{"formula": "D022 tantalum trialuminide", "case": "Bi atom occupying an Al lattice site (site 1 of 2), 1 in 27", "xc": "r2SCAN+rVV10", "near-Fermi-level density of states (DOS, window half-width ≈ 0.4 eV) [states/eV per atom]": 0.235}
{"formula": "Sn5Se7", "sg": "C2/m", "case": "Bi substituting for Sn (site 3 of 3), 10% Bi", "xc": "DFT (LDA)", "near-Fermi-level density of states (DOS, window half-width ≈ 0.4 eV) [states/eV per atom]": 0.330}
{"formula": "Ti5C4N", "sg": "R-3m, no. 166", "case": "B atom occupying a C lattice site (site 2 of 2), 1 in 16", "xc": "hybrid DFT (HSE06)", "near-Fermi-level density of states (DOS, window half-width ≈ 0.4 eV) [states/eV per atom]": 0.130}
{"formula": "GaAgPt2", "sg": "P4/mmm, no. 123", "case": "Si atom occupying a Ga lattice site, 1 in 8", "xc": "r2SCAN+SOC", "near-Fermi-level density of states (DOS, window half-width ≈ 0.4 eV) [states/eV per atom]": 0.247}
{"formula": "Fe4AsPO11", "sg": "P1, no. 1", "xc": "DFT-PBEsol", "remark": "not the ground state", "near-Fermi-level density of states (DOS, window half-width ≈ 0.4 eV) [states/eV per atom]": 0.481, "spin polarisation near the Fermi level [%]": -54.95, "highest spin moment of any atom [μB]": 3.983, "enthalpy of mixing ΔH_mix from the P-1 end members Fe4As2O11 and Fe4P2O11 [meV/atom]": 2.062}
{"formula": "Heusler InPd2Gd", "xc": "DFT (r2SCAN)", "near-Fermi-level density of states (DOS, window half-width ≈ 0.4 eV) [states/eV per atom]": 0.537, "spin polarisation near the Fermi level [%]": 2.29, "highest spin moment of any atom [μB]": 7.113}
{"formula": "Sc4Sb2AsTe", "sg": "P2/m, no. 10", "xc": "DFT-PBEsol", "near-Fermi-level density of states (DOS, window half-width ≈ 0.4 eV) [states/eV per atom]": 0.346}
{"formula": "HfScN2", "sg": "P4/mmm, no. 123", "xc": "rMS-RPBEl", "near-Fermi-level density of states (DOS, window half-width ≈ 0.4 eV) [states/eV per atom]": 0.214}
{"formula": "TlRuTeO6", "sg": "P312, no. 149", "xc": "DFT-PBEsol", "near-Fermi-level density of states (DOS, window half-width ≈ 0.4 eV) [states/eV per atom]": 0.427, "spin polarisation near the Fermi level [%]": -19.40, "highest spin moment of any atom [μB]": 0.854}
{"formula": "RuPt2", "sg": "I4/mmm", "case": "neutral H interstitial, 27-atom cell", "xc": "DFT-PBEsol", "near-Fermi-level density of states (DOS, window half-width ≈ 0.4 eV) [states/eV per atom]": 1.291}
{"formula": "Mo2TaTi", "sg": "P4mm, no. 99", "case": "neutral Mo-on-Ti antisite, 32-atom cell", "xc": "DFT-PBEsol", "near-Fermi-level density of states (DOS, window half-width ≈ 0.4 eV) [states/eV per atom]": 0.923}
{"formula": "D022 vanadium trialuminide", "case": "Mn atom occupying an Al lattice site (site 1 of 2), 16.7% Mn", "xc": "DFT-PBEsol", "near-Fermi-level density of states (DOS, window half-width ≈ 0.4 eV) [states/eV per atom]": 0.782, "spin polarisation near the Fermi level [%]": 17.35, "total spin magnetic moment of the cell [μB]": 3.261, "highest spin moment of any atom [μB]": 2.679}
{"formula": "Nb3TaCa3N8", "sg": "R-3m, no. 166", "case": "P atom occupying a N lattice site (3-fold site), 6.25% P", "xc": "DFT (r2SCAN)", "near-Fermi-level density of states (DOS, window half-width ≈ 0.4 eV) [states/eV per atom]": 0.259}
{"formula": "Nb3Ti2CN4", "sg": "P-6m2, no. 187", "case": "neutral vacant Nb site (site 2 of 2), 40-atom cell", "xc": "v2-sregTM", "near-Fermi-level density of states (DOS, window half-width ≈ 0.4 eV) [states/eV per atom]": 0.456}
{"formula": "PdFeP", "sg": "P4/nmm, no. 129", "case": "As atom occupying a P lattice site, 1 in 8", "xc": "PBEsol+SOC", "near-Fermi-level density of states (DOS, window half-width ≈ 0.4 eV) [states/eV per atom]": 0.917, "total spin magnetic moment of the cell [μB]": 4.728, "highest spin moment of any atom [μB]": 0.581, "max. abs. orbital moment on a single atom [μB]": 0.013}
{"formula": "Al3Cu3Pt", "sg": "R3m, no. 160", "xc": "GAM", "near-Fermi-level density of states (DOS, window half-width ≈ 0.4 eV) [states/eV per atom]": 0.338}
{"formula": "Cu2AuMg", "sg": "I4/mmm, no. 139", "xc": "DFT-PBEsol", "near-Fermi-level density of states (DOS, window half-width ≈ 0.4 eV) [states/eV per atom]": 0.297, "modulus of rigidity (Hill average) [GPa]": 45.97, "VRH-averaged elastic modulus E [GPa]": 122.7, "c11 [GPa]": 159.9, "c12 [GPa]": 96.83, "c13 [GPa]": 111.6}
{"formula": "Ge10SiC", "sg": "Cm", "case": "neutral Ge vacancy (site 4 of 10), 36-atom cell", "xc": "DFT (r2SCAN)", "near-Fermi-level density of states (DOS, window half-width ≈ 0.4 eV) [states/eV per atom]": 0.205}
{"formula": "AlGa8Ni6", "sg": "R-3, no. 148", "case": "Ge atom occupying a Ga lattice site (6-fold site), 1 in 16", "xc": "DFT-PBEsol", "near-Fermi-level density of states (DOS, window half-width ≈ 0.4 eV) [states/eV per atom]": 0.277}
{"formula": "NiSc2Li", "sg": "P4/mmm, no. 123", "xc": "DFT-PBEsol", "near-Fermi-level density of states (DOS, window half-width ≈ 0.4 eV) [states/eV per atom]": 0.877}
{"formula": "AgPt12Mg3", "sg": "P4/mmm, no. 123", "xc": "HISS", "near-Fermi-level density of states (DOS, window half-width ≈ 0.4 eV) [states/eV per atom]": 0.584}
{"formula": "Mo2C", "sg": "P-31m", "case": "O substituting for C (site 2 of 2), 1 in 9", "xc": "hybrid DFT (HSE06)", "near-Fermi-level density of states (DOS, window half-width ≈ 0.4 eV) [states/eV per atom]": 0.489}
{"formula": "Ni17Nb", "sg": "C2/m, no. 12", "case": "middle pair", "xc": "DFT-PBEsol", "near-Fermi-level density of states (DOS, window half-width ≈ 0.4 eV) [states/eV per atom]": 1.524, "spin polarisation near the Fermi level [%]": -49.66, "total spin magnetic moment of the cell [μB]": 14.32, "highest spin moment of any atom [μB]": 0.646, "pair association energy (negative favors association) [eV]": -0.288}
{"formula": "ZnMnLa2N", "sg": "P4/mmm, no. 123", "case": "neutral vacant La site, 30-atom cell", "xc": "DFT-PBEsol", "near-Fermi-level density of states (DOS, window half-width ≈ 0.4 eV) [states/eV per atom]": 0.726, "total spin magnetic moment of the cell [μB]": 0.000, "highest spin moment of any atom [μB]": 2.356}
{"formula": "Ge5Si2C", "sg": "Cmm2, no. 35", "case": "neutral vacant Si site, 32-atom cell", "xc": "GFN1-xTB (tight binding)", "near-Fermi-level density of states (DOS, window half-width ≈ 0.4 eV) [states/eV per atom]": 0.420}
{"formula": "Ti3NSe", "sg": "Cmcm, no. 63", "case": "Br atom occupying a Se lattice site, 1 in 6", "xc": "DFT (r2SCAN)", "near-Fermi-level density of states (DOS, window half-width ≈ 0.4 eV) [states/eV per atom]": 0.607}
{"formula": "RhIr6Mo", "sg": "P-6m2, no. 187", "case": "neutral Rh-on-Ir antisite (site 2 of 2), 24-atom cell", "xc": "DFT (r2SCAN)", "near-Fermi-level density of states (DOS, window half-width ≈ 0.4 eV) [states/eV per atom]": 0.973}
{"formula": "Y3PdCu2", "sg": "P4/mmm", "case": "neutral Y vacancy (next to 4 Cu and 4 Pd), 24-atom cell", "xc": "r2SCAN+SOC", "near-Fermi-level density of states (DOS, window half-width ≈ 0.4 eV) [states/eV per atom]": 0.679}
{"formula": "CdIr7", "sg": "Immm, no. 71", "xc": "DFT-PBEsol", "near-Fermi-level density of states (DOS, window half-width ≈ 0.4 eV) [states/eV per atom]": 0.943}
{"formula": "Co21Mn2B6", "sg": "Fm-3m, no. 225", "case": "Cu atom occupying a Co lattice site (3-fold site), 1 in 21", "xc": "hybrid DFT (HSE06)", "remark": "doubtful: the cells may be in different spin or electronic states, so their differences needn't come from the stated change", "near-Fermi-level density of states (DOS, window half-width ≈ 0.4 eV) [states/eV per atom]": 0.250, "spin polarisation near the Fermi level [%]": -26.19, "total spin magnetic moment of the cell [μB]": 41.67}
{"formula": "Pt2Te3", "sg": "R-3c, no. 167", "case": "Sb atom occupying a Pt lattice site, 1 in 12", "xc": "DFT (r2SCAN)", "near-Fermi-level density of states (DOS, window half-width ≈ 0.4 eV) [states/eV per atom]": 0.494}
{"formula": "Al4Cu3PdLa2", "sg": "C222, no. 21", "case": "Li atom occupying a Cu lattice site (4-fold site), 1 in 9", "xc": "HISS", "near-Fermi-level density of states (DOS, window half-width ≈ 0.4 eV) [states/eV per atom]": 0.525}